With r2SCAN+rVV10, we obtain for Cr2SiBi (P-1) a calculated density of 7.52 g cm⁻³, a decomposition energy (negative if stable) of 91 meV/atom, an energy of cohesion of 3.78 eV atom⁻¹ and a DOS at EF of 0.40 per eV per atom.
Calculations on NiGe6 (R-3m, #166) with r²SCAN yield a calculated density of 6.06 g cm⁻³, a decomposition energy (negative if stable) of 313 meV/atom, an energy of cohesion of 3.75 eV atom⁻¹ and a DOS at EF of 0.38 per eV per atom.
With r2SCAN+U, we obtain for FeNi2F7 (P21/c, #14) a calculated density of 4.43 g cm⁻³ and a decomposition energy (negative if stable) of 13 meV/atom.
With r²SCAN, we obtain for YScZrO5 (P-1) a calculated density of 5.00 g cm⁻³, a decomposition energy (negative if stable) of 28 meV/atom and an energy of cohesion of 7.32 eV atom⁻¹.
With r²SCAN, we obtain for ramsdellite titanium dioxide (Pnma, #62) a calculated density of 3.90 g cm⁻³, a decomposition energy (negative if stable) of 57 meV/atom and an energy of cohesion of 6.72 eV atom⁻¹. Experimentally, it has a density of 3.87 g/cm³ (TiO2-R (ramsdellite)). Experimentally, TiO2 (tetragonal) has a cohesive energy of 1905 kJ/mol (atomization energy at 0 K).
Calculations on Mn2N3 (Cmc21, #36) with r²SCAN yield a calculated density of 3.73 g cm⁻³, a decomposition energy (negative if stable) of 497 meV/atom, an energy of cohesion of 4.14 eV atom⁻¹ and a DOS at EF of 0.31 per eV per atom.
With r²SCAN, we obtain for Mn7Ca6NaTe14 (P-3, #147) a calculated density of 5.09 g cm⁻³, a decomposition energy (negative if stable) of 96 meV/atom, an energy of cohesion of 3.52 eV atom⁻¹ and a DOS at EF of 0.20 per eV per atom.
With r²SCAN, we obtain for FeMnYB2 (I-4m2, #119) a calculated density of 5.96 g cm⁻³, a decomposition energy (negative if stable) of 58 meV/atom, an energy of cohesion of 5.24 eV atom⁻¹ and a DOS at EF of 0.43 per eV per atom.
Calculations on Mn2MoGe (I4/mmm) with r²SCAN yield a calculated density of 8.11 g cm⁻³, a decomposition energy (negative if stable) of 109 meV/atom, an energy of cohesion of 4.04 eV atom⁻¹ and a DOS at EF of 0.51 per eV per atom.
Calculations on IrHfAg2O5 (C2/m, #12) with r²SCAN yield a calculated density of 9.48 g cm⁻³, a decomposition energy (negative if stable) of 171 meV/atom and an energy of cohesion of 5.18 eV atom⁻¹.
With r²SCAN, we obtain for CoCs2O3 (Cmcm, #63) a calculated density of 4.62 g cm⁻³, a decomposition energy (negative if stable) of 19 meV/atom and an energy of cohesion of 3.89 eV atom⁻¹.
Calculations on CrAg2CO2F6 (P-1, #2) with r²SCAN yield a calculated density of 3.89 g cm⁻³, a decomposition energy (negative if stable) of 27 meV/atom and an energy of cohesion of 4.19 eV atom⁻¹.
With r²SCAN, we obtain for Al8Ga6ZnIrSc16 (Fm-3m, #225) a calculated density of 4.47 g cm⁻³, a decomposition energy (negative if stable) of 71 meV/atom, an energy of cohesion of 4.27 eV atom⁻¹ and a DOS at EF of 0.41 per eV per atom.
With r2SCAN+rVV10, we obtain for NbMoMn3P5 (R3m) a calculated density of 5.89 g cm⁻³, a decomposition energy (negative if stable) of 75 meV/atom, an energy of cohesion of 4.74 eV atom⁻¹ and a DOS at EF of 0.59 per eV per atom.
With r²SCAN, we obtain for In3AgCu2 (Cmmm, #65) a calculated density of 8.08 g cm⁻³, a decomposition energy (negative if stable) of 40 meV/atom, an energy of cohesion of 3.00 eV atom⁻¹ and a DOS at EF of 0.33 per eV per atom.
Calculations on CoSrO2F (Pna21, #33) with r2SCAN+U yield a calculated density of 5.35 g cm⁻³ and a decomposition energy (negative if stable) of 118 meV/atom.